Simulation summary

## GaRu4Zr3 (R-3m, No. 166), neutral Ru on the Zr site (8-fold site), 32 atoms/cell
PBEsol results
density of electronic states g(E) within roughly 0.4 eV on either side of the Fermi level: 0.499 states/eV per atom

## NiTi2 (I4/mcm, No. 140), neutral Ni vacancy defect, 24 atoms/cell
r²SCAN results
density of electronic states g(E) within roughly 0.4 eV on either side of the Fermi level: 1.424 states/eV per atom